First-principles data

ScRhZn4 [F-43m], +2.4% uniaxial strain along [001], other dimensions held; DFT-HSE06; calculated E$_{g}$^dir: 0.837 eV
Cd$_{3}$MgSe$_{4}$ [I$\bar{4}$2m]; r²SCAN0; calculated E$_{g}$^dir: 2.973 eV
Ca3Sn2PbTe6 [C2/m]; DD-r²SCANH+SOC; calculated E$_{g}$^dir: 0.197 eV
CdZn3W4O16 [P2]; PBE0-1/3+SOC; calculated E$_{g}$^dir: 5.989 eV